First-principles data

Calculations on a substitutional fluorine impurity (F_O) in amorphous In-Ga-Zn-O of composition In:Ga:Zn = 1:2:1 (former O site (originally 2 × Ga at 1.95/1.98 Å, 1 × Zn at 2.03 Å, 1 × In at 2.16 Å)) with HISS (remark: a learned potential made the glass; not checked against measurements; one site in one model; includes a lasting rearrangement of the glass) yield an incorporation energy of ½F2 into the O vacancy (initial charge 0, final charge +1, Fermi energy at the CBM, negative if exothermic) of -4.42 eV and an incorporation energy of ½F2 into the O vacancy (initial charge +2, final charge +1, Fermi energy at the CBM, negative if exothermic) of -5.45 eV.
Calculations on nitrogen incorporated in place of oxygen in an amorphous In-Zn-O network (In-to-Zn ratio of 1 to 2) (O site originally coordinated by three Zn at 1.92, 1.99 and 2.06 Å and one In at 2.28 Å) with DFT (r2SCAN) (remark: a learned potential made the glass; not checked against measurements, and a related check on crystals missed; one site in one model) yield an incorporation energy of ½N2 into the O vacancy (initial charge 0, final charge -1, Fermi energy at the CBM, negative if exothermic) of 0.77 eV and an incorporation energy of ½N2 into the O vacancy (initial charge +2, final charge -1, Fermi energy at the CBM, negative if exothermic) of 1.54 eV.
With DFT (r2SCAN), we obtain for a substitutional fluorine impurity (F_O) in amorphous In-Ga-Zn-O of composition In:Ga:Zn = 1:1:4 (site: O, original bond lengths: O–Ga 1.84 and 1.88 Å, O–Zn 2.02 and 2.25 Å) (remark: a learned potential made the glass; not checked against measurements; one site in one model; includes a lasting rearrangement of the glass) an incorporation energy of ½F2 into the O vacancy (initial charge 0, final charge +1, Fermi energy at the CBM, negative if exothermic) of -4.86 eV and an incorporation energy of ½F2 into the O vacancy (initial charge +2, final charge +1, Fermi energy at the CBM, negative if exothermic) of -4.71 eV.
With HISS, we obtain for nitrogen incorporated in place of oxygen in an amorphous In-Zn-O network (In-to-Zn ratio of 2 to 1) (O site originally coordinated by three In at 2.09, 2.22 and 2.25 Å and one Zn at 2.47 Å) (remark: a learned potential made the glass; not checked against measurements, and a related check on crystals missed; one site in one model; includes a lasting rearrangement of the glass) an incorporation energy of ½N2 into the O vacancy (initial charge 0, final charge -1, Fermi energy at the CBM, negative if exothermic) of 0.51 eV and an incorporation energy of ½N2 into the O vacancy (initial charge +2, final charge -1, Fermi energy at the CBM, negative if exothermic) of 1.51 eV.
With DFT (r2SCAN), we obtain for a substitutional fluorine impurity (F_O) in amorphous In-Ga-Zn-O of composition In:Ga:Zn = 5:1:6 (where the removed O had bonds to Zn (2.02 and 2.24 Å) and In (2.14 and 2.36 Å)) (remark: a learned potential made the glass; not checked against measurements; one site in one model) an incorporation energy of ½F2 into the O vacancy (initial charge 0, final charge +1, Fermi energy at the CBM, negative if exothermic) of -4.83 eV and an incorporation energy of ½F2 into the O vacancy (initial charge +2, final charge +1, Fermi energy at the CBM, negative if exothermic) of -4.18 eV.
With hybrid DFT (HSE06), we obtain for a substitutional nitrogen impurity (N_O) in amorphous In-Ga-Zn-O of composition In:Ga:Zn = 1:1:2 (substitution at O sites coordinated to 2 Ga and 1 Zn, mean of 3 sites) (remark: a learned potential made the glass; not checked against measurements, and a related check on crystals missed) an incorporation energy of ½N2 into the O vacancy (initial charge +2, final charge -1, Fermi energy at the CBM, negative if exothermic) of -0.23 eV.
With HISS, we obtain for nitrogen incorporated in place of oxygen in an amorphous Ga-Zn-O network (Ga-to-Zn ratio of 1 to 5) (O site, first-shell Zn at 1.90, 1.95, 1.99 and 2.06 Å in the undefected cell) (remark: a learned potential made the glass; not checked against measurements, and a related check on crystals missed; one site in one model) an incorporation energy of ½N2 into the O vacancy (initial charge 0, final charge -1, Fermi energy at the CBM, negative if exothermic) of -0.77 eV and an incorporation energy of ½N2 into the O vacancy (initial charge +2, final charge -1, Fermi energy at the CBM, negative if exothermic) of -2.16 eV.
Calculations on the O-site F dopant in a-InGaZnO4 (270 K/ps quench) (where the removed O had bonds to Ga (1.83 Å), Zn (2.02 Å) and In (2.14 and 2.21 Å)) with HISS (remark: a learned potential made the glass; not checked against measurements; one site in one model) yield an incorporation energy of ½F2 into the O vacancy (initial charge 0, final charge +1, Fermi energy at the CBM, negative if exothermic) of -4.18 eV and an incorporation energy of ½F2 into the O vacancy (initial charge +2, final charge +1, Fermi energy at the CBM, negative if exothermic) of -5.31 eV.
With HSE06 (relaxed in HSE06), we obtain for a substitutional fluorine impurity (F_O) in amorphous In-Ga-Zn-O of composition In:Ga:Zn = 10:1:1 (threefold O site in the pristine host, with Ga at 1.87 Å and In at 2.19 and 2.31 Å) (remark: a learned potential made the glass; not checked against measurements; one site in one model) an incorporation energy of ½F2 into the O vacancy (initial charge 0, final charge +1, Fermi energy at the CBM, negative if exothermic) of -5.21 eV and an incorporation energy of ½F2 into the O vacancy (initial charge +2, final charge +1, Fermi energy at the CBM, negative if exothermic) of -4.37 eV.
Calculations on nitrogen incorporated in place of oxygen in an amorphous In-Ga-O network (In-to-Ga ratio of 1 to 5) (O site, first-shell Ga at 1.89, 1.93, 2.06 and 2.28 Å in the undefected cell) with DFT (r2SCAN) (remark: a learned potential made the glass; not checked against measurements, and a related check on crystals missed; one site in one model) yield an incorporation energy of ½N2 into the O vacancy (initial charge 0, final charge -1, Fermi energy at the CBM, negative if exothermic) of -0.08 eV and an incorporation energy of ½N2 into the O vacancy (initial charge +2, final charge -1, Fermi energy at the CBM, negative if exothermic) of 0.61 eV.
With DFT (r2SCAN), we obtain for F on O's site in amorphous In-Ga-Zn oxide (In:Ga:Zn = 3:1:2) (at an O site originally bonded to In at 2.03 Å, In at 2.05 Å, In at 2.08 Å) (remark: a learned potential made the glass; not checked against measurements; one site in one model) an incorporation energy of ½F2 into the O vacancy (initial charge 0, final charge +1, Fermi energy at the CBM, negative if exothermic) of -4.70 eV and an incorporation energy of ½F2 into the O vacancy (initial charge +2, final charge +1, Fermi energy at the CBM, negative if exothermic) of -5.30 eV.
With DFT (r2SCAN), we obtain for N on O's site in amorphous In-Zn oxide (In:Zn = 5:1) (at an O site originally bonded to In at 2.04 Å, In at 2.11 Å, In at 2.15 Å) (remark: a learned potential made the glass; not checked against measurements, and a related check on crystals missed; one site in one model) an incorporation energy of ½N2 into the O vacancy (initial charge 0, final charge -1, Fermi energy at the CBM, negative if exothermic) of 1.16 eV and an incorporation energy of ½N2 into the O vacancy (initial charge +2, final charge -1, Fermi energy at the CBM, negative if exothermic) of 2.20 eV.
With DD-PBE0, we obtain for fluorine incorporated in place of oxygen in an amorphous In-Zn-O network (In-to-Zn ratio of 1 to 1) (O site, first-shell In at 2.10, 2.14, 2.17 and 2.18 Å in the undefected cell) (remark: a learned potential made the glass; not checked against measurements; one site in one model) an incorporation energy of ½F2 into the O vacancy (initial charge 0, final charge +1, Fermi energy at the CBM, negative if exothermic) of -4.11 eV and an incorporation energy of ½F2 into the O vacancy (initial charge +2, final charge +1, Fermi energy at the CBM, negative if exothermic) of -4.02 eV.
Calculations on nitrogen incorporated in place of oxygen in an amorphous In-Ga-O network (In-to-Ga ratio of 1 to 1) (threefold O site in the pristine host, with Ga at 1.83 Å and In at 2.11 and 2.16 Å) with HISS (remark: a learned potential made the glass; not checked against measurements, and a related check on crystals missed; one site in one model) yield an incorporation energy of ½N2 into the O vacancy (initial charge 0, final charge -1, Fermi energy at the CBM, negative if exothermic) of -0.75 eV and an incorporation energy of ½N2 into the O vacancy (initial charge +2, final charge -1, Fermi energy at the CBM, negative if exothermic) of -2.31 eV.
With HSE06 (relaxed in HSE06), we obtain for nitrogen incorporated in place of oxygen in an amorphous In-Ga-O network (In-to-Ga ratio of 1 to 2) (threefold O site in the pristine host, with Ga at 1.83 Å and In at 2.06 and 2.15 Å) (remark: a learned potential made the glass; not checked against measurements, and a related check on crystals missed; one site in one model) an incorporation energy of ½N2 into the O vacancy (initial charge 0, final charge -1, Fermi energy at the CBM, negative if exothermic) of -0.29 eV and an incorporation energy of ½N2 into the O vacancy (initial charge +2, final charge -1, Fermi energy at the CBM, negative if exothermic) of -0.72 eV.
With hybrid DFT (HSE06), we obtain for fluorine incorporated in place of oxygen in an amorphous In-Zn-O network (In-to-Zn ratio of 1 to 3) (O site originally coordinated by three Zn at 1.95, 1.98 and 2.01 Å and one In at 2.22 Å) (remark: a learned potential made the glass; not checked against measurements; one site in one model) an incorporation energy of ½F2 into the O vacancy (initial charge 0, final charge +1, Fermi energy at the CBM, negative if exothermic) of -4.44 eV and an incorporation energy of ½F2 into the O vacancy (initial charge +2, final charge +1, Fermi energy at the CBM, negative if exothermic) of -5.38 eV.
Calculations on nitrogen incorporated in place of oxygen in an amorphous In-Ga-O network (In-to-Ga ratio of 3 to 1) (O site with Ga–O = 1.91 Å and In–O = 2.20, 2.21, 2.33 Å before defect formation) with DD-PBE0 (remark: a learned potential made the glass; not checked against measurements, and a related check on crystals missed; one site in one model) yield an incorporation energy of ½N2 into the O vacancy (initial charge 0, final charge -1, Fermi energy at the CBM, negative if exothermic) of -0.52 eV and an incorporation energy of ½N2 into the O vacancy (initial charge +2, final charge -1, Fermi energy at the CBM, negative if exothermic) of -0.19 eV.
Calculations on a substitutional nitrogen impurity (N_O) in amorphous In-Ga-Zn-O of composition In:Ga:Zn = 2:3:1 (at an O site with original bond lengths of 1.85 and 2.02 Å (Ga–O) and 2.09 Å (In–O)) with DFT (r2SCAN) (remark: a learned potential made the glass; not checked against measurements, and a related check on crystals missed; one site in one model; includes a lasting rearrangement of the glass) yield an incorporation energy of ½N2 into the O vacancy (initial charge 0, final charge -1, Fermi energy at the CBM, negative if exothermic) of 1.02 eV and an incorporation energy of ½N2 into the O vacancy (initial charge +2, final charge -1, Fermi energy at the CBM, negative if exothermic) of 1.74 eV.
With DD-PBE0, we obtain for F on O's site in amorphous Ga-Zn oxide (Ga:Zn = 1:1) (at an O site originally bonded to Ga at 1.80 Å, Zn at 1.85 Å, Zn at 1.96 Å) (remark: a learned potential made the glass; not checked against measurements; one site in one model; includes a lasting rearrangement of the glass) an incorporation energy of ½F2 into the O vacancy (initial charge 0, final charge +1, Fermi energy at the CBM, negative if exothermic) of -2.87 eV and an incorporation energy of ½F2 into the O vacancy (initial charge +2, final charge +1, Fermi energy at the CBM, negative if exothermic) of -5.50 eV.
Calculations on nitrogen incorporated in place of oxygen in an amorphous Ga-Zn-O network (Ga-to-Zn ratio of 5 to 1) (at an O site with original bond lengths of 1.80 and 1.83 Å (Ga–O) and 2.03 Å (Zn–O)) with DD-PBE0 (remark: a learned potential made the glass; not checked against measurements, and a related check on crystals missed; one site in one model) yield an incorporation energy of ½N2 into the O vacancy (initial charge 0, final charge -1, Fermi energy at the CBM, negative if exothermic) of -0.22 eV and an incorporation energy of ½N2 into the O vacancy (initial charge +2, final charge -1, Fermi energy at the CBM, negative if exothermic) of -3.19 eV.
Calculations on a substitutional nitrogen impurity (N_O) in amorphous In-Ga-Zn-O of composition In:Ga:Zn = 1:3:2 (threefold O site in the pristine host, with Ga at 1.87 Å and In at 2.07 and 2.07 Å) with hybrid DFT (HSE06) (remark: a learned potential made the glass; not checked against measurements, and a related check on crystals missed; one site in one model) yield an incorporation energy of ½N2 into the O vacancy (initial charge 0, final charge -1, Fermi energy at the CBM, negative if exothermic) of 0.87 eV and an incorporation energy of ½N2 into the O vacancy (initial charge +2, final charge -1, Fermi energy at the CBM, negative if exothermic) of -0.68 eV.
With hybrid DFT (HSE06), we obtain for Cl on O's site in amorphous In2O3 (at an O site originally bonded to In at 2.09 Å, In at 2.14 Å, In at 2.21 Å, In at 2.27 Å) (remark: a learned potential made the glass; not checked against measurements; one site in one model; a lower form of another sort isn't counted) an incorporation energy of ½Cl2 into the O vacancy (initial charge 0, final charge +1, Fermi energy at the CBM, negative if exothermic) of -1.52 eV and an incorporation energy of ½Cl2 into the O vacancy (initial charge +2, final charge +1, Fermi energy at the CBM, negative if exothermic) of -0.92 eV.
Calculations on a substitutional fluorine impurity (F_O) in amorphous In-Ga-Zn-O of composition In:Ga:Zn = 2:1:2 (O site with Ga–O = 1.82 Å and In–O = 2.17, 2.27, 2.31 Å before defect formation) with HISS (remark: a learned potential made the glass; not checked against measurements; one site in one model) yield an incorporation energy of ½F2 into the O vacancy (initial charge 0, final charge +1, Fermi energy at the CBM, negative if exothermic) of -4.38 eV and an incorporation energy of ½F2 into the O vacancy (initial charge +2, final charge +1, Fermi energy at the CBM, negative if exothermic) of -4.97 eV.
Calculations on N on O's site in amorphous In-Ga-Zn oxide (In:Ga:Zn = 3:1:1) (at an O site originally bonded to In at 2.06 Å, In at 2.06 Å, In at 2.17 Å) with hybrid DFT (HSE06) (remark: a learned potential made the glass; not checked against measurements, and a related check on crystals missed; one site in one model) yield an incorporation energy of ½N2 into the O vacancy (initial charge 0, final charge -1, Fermi energy at the CBM, negative if exothermic) of 1.28 eV and an incorporation energy of ½N2 into the O vacancy (initial charge +2, final charge -1, Fermi energy at the CBM, negative if exothermic) of 0.72 eV.